DFT results

According to HSE06 band edges on the r²SCAN+rVV10 line-up, a shorted capacitor of tetragonal (P4mm) PbTiO3 (001) between O-ended IrO2(110) electrodes (11 cation planes thick, ending in TiO2, rutile IrO2 strained to fit the film, abrupt single-domain model) (remark: this method missed its lab check; an electrode reconstructed; a band edge is near the Fermi level in r2SCAN+rVV10, so carriers may spill into the film) has an electron barrier (interface that the polarization points away from) of 2.26 eV, an electron barrier (interface that the polarization points toward) of 1.80 eV, a hole barrier (interface that the polarization points away from) of 0.64 eV and a hole barrier (interface that the polarization points toward) of 1.10 eV. At the RPBE on r²SCAN+rVV10 geometries level, an orthorhombic (Pca2_1) Hf$_{0.5}$Zr$_{0.5}$O$_{2}$(001) ferroelectric capacitor with Mo(110) electrodes at zero bias (film 8 cation planes thick, ordered alloying, bcc Mo at the film's in-plane lattice constant, sharp monodomain, cubic fluorite reference for P, Al monolayer substituting the top electrode's film-side first plane, polarization pointing from the top interface toward the bottom) (remark: the same calculation in HSE06 missed its lab check; an electrode reconstructed) shows an electron barrier (interface that the polarization points away from) of 1.12 eV, an electron barrier (interface that the polarization points toward) of 1.30 eV, a hole barrier (interface that the polarization points away from) of 3.03 eV and a hole barrier (interface that the polarization points toward) of 2.84 eV. According to PBEsol with a finer k-mesh on r²SCAN+rVV10 geometries, a tetragonal BaTiO$_{3}$(001) thin film (space group P4mm) with platinum (001) top and bottom electrodes shorted together (17 cation planes thick, ending in BaO, fcc Pt strained to fit the film, abrupt single-domain model, with La in place of all the outermost cations at its top interface, polarized away from the top interface, reached by spontaneous reversal from the opposite polarity) (remark: the same calculation in HSE06 missed its lab check) has an electron barrier (interface that the polarization points away from) of 0.85 eV, an electron barrier (interface that the polarization points toward) of 0.98 eV, a hole barrier (interface that the polarization points away from) of 0.98 eV and a hole barrier (interface that the polarization points toward) of 0.85 eV. According to TASK on r²SCAN+rVV10 geometries, tetragonal-phase (P4mm) PbTiO$_{3}$(001) with RuO$_{2}$-terminated SrRuO$_{3}$(001) top and bottom contacts shorted together (17 cation planes thick, PbO-terminated, cubic perovskite SrRuO$_{3}$ electrodes strained to the film, abrupt single-domain model, with Ca replacing all outermost cations at the top interface, P pointing toward the top interface) (remark: the same calculation in HSE06 missed its lab check; sensitive to spin; a band edge is near the Fermi level in r2SCAN+rVV10, so carriers may spill into the film) has an electron barrier (interface that the polarization points away from) of 1.56 eV, an electron barrier (interface that the polarization points toward) of 0.08 eV, a hole barrier (interface that the polarization points away from) of 0.91 eV and a hole barrier (interface that the polarization points toward) of 2.39 eV. At the PBEsol on r²SCAN+rVV10 geometries level, a shorted capacitor of wurtzite AlN (0001) between Ti-ended TiN(111) electrodes (8 cation planes thick, rock-salt TiN strained to fit the film, abrupt single-domain model, with 1 N added for each outermost cation at its top interface, polarized toward the top interface) (remark: the same calculation in HSE06 missed its lab check) shows an electron barrier (interface that the polarization points away from) of 1.86 eV, an electron barrier (interface that the polarization points toward) of 2.71 eV, a hole barrier (interface that the polarization points away from) of 2.38 eV and a hole barrier (interface that the polarization points toward) of 1.53 eV. According to PBEsol with a finer k-mesh on r²SCAN+rVV10 geometries, a shorted capacitor of wurtzite Al0.75Y0.25N (0001) between Ta-ended TaC(111) electrodes (8 cation planes thick, ordered alloy with zigzag chains of the rarer cation, rock-salt TaC strained to fit the film, abrupt single-domain model) (remark: the same calculation in HSE06 missed its lab check; the electrode is strained by up to 6.2%) has an electron barrier (interface that the polarization points away from) of 0.63 eV, an electron barrier (interface that the polarization points toward) of 0.88 eV, a hole barrier (interface that the polarization points away from) of 2.10 eV and a hole barrier (interface that the polarization points toward) of 1.85 eV. At the PBEsol with a finer k-mesh on r²SCAN+rVV10 geometries level, an orthorhombic (Pca2_1) ZrO$_{2}$(001) ferroelectric capacitor with Mo(110) electrodes at zero bias (10-cation-layer film, bcc-Mo strained to the film lattice, abrupt monodomain model, polarization referenced to the cubic fluorite phase) (remark: the same calculation in HSE06 missed its lab check) shows an electron barrier (interface that the polarization points away from) of 1.20 eV, an electron barrier (interface that the polarization points toward) of 1.19 eV, a hole barrier (interface that the polarization points away from) of 2.64 eV and a hole barrier (interface that the polarization points toward) of 2.65 eV. At the self-consistent HSE06 on r²SCAN+rVV10 geometries level, a shorted capacitor of polar (Pca21) ZrO2 (001) between Re(0001) electrodes (8 cation planes thick, hcp Re strained to fit the film, abrupt single-domain model, polarization counted from cubic fluorite) (remark: the same calculation in HSE06 missed its lab check; the electrode is strained by up to 6.0%; a hybrid is unreliable in the metal) shows an electron barrier (interface that the polarization points away from) of 1.81 eV, an electron barrier (interface that the polarization points toward) of 2.81 eV, a hole barrier (interface that the polarization points away from) of 3.77 eV and a hole barrier (interface that the polarization points toward) of 2.76 eV.